Computed values

formula, space group, method, heat of formation [eV atom⁻¹]
Y5Cr2C7, Cmmm, r²SCAN, -0.36